Calculated properties

Compound  Symmetry  Theory  Remark  Result
monoclinic Al<sub>2</sub>Sr<sub>3</sub>P<sub>4</sub>  C2/c  r²SCAN + SOC  -  undoped carriers of each sign (900 K) 3.3e+15 per cm³
cubic Cd<sub>3</sub>MgTe<sub>4</sub>  P-43m  HSE06 + SOC  -  undoped carriers of each sign (900 K) 5.1e+14 per cm³
2H-molybdenum(IV) selenide  P6<sub>3</sub>/mmc  r²SCAN + SOC  The undoped crystal's own electrons and holes change the coefficient by 10 μV/K or more up to 10¹⁸ per cm³ at 900 K, and the second set's often at heavier doping and lower temperature too. Those values hang on the gap, and on giving electrons and holes the same relaxation time. r2SCAN usually makes a gap too narrow. HSE06 gives these bands a gap of 1.37 eV  undoped carriers of each sign (600 K) 8.5e+15 per cm³; undoped carriers of each sign (900 K) 4.3e+17 per cm³
tetragonal ZnIr<sub>2</sub>B<sub>2</sub>  I4/mmm  r²SCAN + SOC  The undoped crystal's own electrons and holes change the coefficient by 10 μV/K or more up to 10²¹ per cm³ at 300 K, up to 10²¹ at 600 K and up to 10²¹ at 900 K, and the second set's often at heavier doping and lower temperature too. Those values hang on the overlap, and on giving electrons and holes the same relaxation time. r2SCAN can close a real gap. HSE06 gives these bands no gap  undoped carriers of each sign (300 K) 4.5e+20 per cm³; undoped carriers of each sign (600 K) 5.9e+20 per cm³; undoped carriers of each sign (900 K) 7.9e+20 per cm³
monoclinic BiSb<sub>3</sub>S<sub>6</sub>  P2<sub>1</sub>/m  HSE06 + SOC  -  undoped carriers of each sign (600 K) 6.3e+14 per cm³; undoped carriers of each sign (900 K) 6.3e+16 per cm³
Cu2SiSe3  Cc  r²SCAN + SOC  The undoped crystal's own electrons and holes change the coefficient by 10 μV/K or more up to 10¹⁸ per cm³ at 600 K and up to 10¹⁹ at 900 K, and the second set's often at heavier doping and lower temperature too. Those values, of which some even have their sign reversed, hang on the gap, and on giving electrons and holes the same relaxation time. r2SCAN usually makes a gap too narrow. HSE06 gives these bands a gap of 1.37 eV  undoped carriers of each sign (600 K) 4e+16 per cm³; undoped carriers of each sign (900 K) 8.9e+17 per cm³
cubic caesium potassium antimonide  -  r²SCAN + SOC  -  undoped carriers of each sign (900 K) 1.1e+16 per cm³
orthorhombic InCu<sub>3</sub>BaS<sub>4</sub>  Ama2  r²SCAN + SOC  The undoped crystal's own electrons and holes change the coefficient by 10 μV/K or more up to 10¹⁸ per cm³ at 900 K, and the second set's often at heavier doping and lower temperature too. Those values hang on the gap, and on giving electrons and holes the same relaxation time. r2SCAN usually makes a gap too narrow. HSE06 gives these bands a gap of 2.03 eV  undoped carriers of each sign (600 K) 8.3e+14 per cm³; undoped carriers of each sign (900 K) 6.9e+16 per cm³
rhombohedral Sr<sub>6</sub>P<sub>3</sub>N  R-3  HSE06 + SOC  -  undoped carriers of each sign (900 K) 8.9e+15 per cm³
cubic Pt<sub>3</sub>NaO<sub>4</sub>  Pm-3n  r²SCAN + SOC  The undoped crystal's own electrons and holes change the coefficient by 10 μV/K or more up to 10²¹ per cm³ at 300 K, up to 10²¹ at 600 K and up to 10²¹ at 900 K, and the second set's often at heavier doping and lower temperature too. Those values hang on the overlap, and on giving electrons and holes the same relaxation time. r2SCAN can close a real gap  undoped carriers of each sign (300 K) 3.2e+21 per cm³; undoped carriers of each sign (600 K) 3.2e+21 per cm³; undoped carriers of each sign (900 K) 3.3e+21 per cm³
TiS  P-6m2  r²SCAN + SOC  The undoped crystal's own electrons and holes change the coefficient by 10 μV/K or more up to 10²⁰ per cm³ at 300 K, up to 10²¹ at 600 K and up to 10²¹ at 900 K, and the second set's often at heavier doping and lower temperature too. Those values hang on the overlap, and on giving electrons and holes the same relaxation time. r2SCAN can close a real gap. HSE06 gives these bands no gap  undoped carriers of each sign (300 K) 4.2e+20 per cm³; undoped carriers of each sign (600 K) 5.2e+20 per cm³; undoped carriers of each sign (900 K) 7e+20 per cm³
orthorhombic InBaAsO  Pmc2<sub>1</sub>  r²SCAN + SOC  The undoped crystal's own electrons and holes change the coefficient by 10 μV/K or more up to 10¹⁸ per cm³ at 600 K and up to 10¹⁹ at 900 K, and the second set's often at heavier doping and lower temperature too. Those values hang on the gap, and on giving electrons and holes the same relaxation time. r2SCAN usually makes a gap too narrow. HSE06 gives these bands a gap of 1.08 eV  undoped carriers of each sign (600 K) 6.3e+16 per cm³; undoped carriers of each sign (900 K) 1e+18 per cm³
tetragonal cadmium indium selenide  I-42m  HSE06 + SOC  -  undoped carriers of each sign (900 K) 1.5e+15 per cm³
orthorhombic Sm<sub>4</sub>O<sub>4</sub>Se<sub>3</sub>  Amm2  r²SCAN + SOC  -  undoped carriers of each sign (900 K) 4.9e+15 per cm³
rhombohedral In<sub>4</sub>HgAs<sub>4</sub>Se  R3m  r²SCAN + SOC  The undoped crystal's own electrons and holes change the coefficient by 10 μV/K or more up to 10¹⁹ per cm³ at 300 K, up to 10¹⁹ at 600 K and up to 10²⁰ at 900 K, and the second set's often at heavier doping and lower temperature too. Those values, of which some even have their sign reversed, hang on the gap, and on giving electrons and holes the same relaxation time. r2SCAN usually makes a gap too narrow. HSE06 gives these bands a gap of 0.21 eV  undoped carriers of each sign (300 K) 4.2e+17 per cm³; undoped carriers of each sign (600 K) 1.9e+18 per cm³; undoped carriers of each sign (900 K) 5e+18 per cm³
tetragonal Ru<sub>2</sub>CaAs<sub>2</sub>  I4/mmm  r²SCAN + SOC  The undoped crystal's own electrons and holes change the coefficient by 10 μV/K or more up to 10²¹ per cm³ at 300 K, up to 10²¹ at 600 K and up to 10²¹ at 900 K, and the second set's often at heavier doping and lower temperature too. Those values, of which some even have their sign reversed, hang on the overlap, and on giving electrons and holes the same relaxation time. r2SCAN can close a real gap. HSE06 gives these bands no gap  undoped carriers of each sign (300 K) 4.1e+21 per cm³; undoped carriers of each sign (600 K) 4.2e+21 per cm³; undoped carriers of each sign (900 K) 4.2e+21 per cm³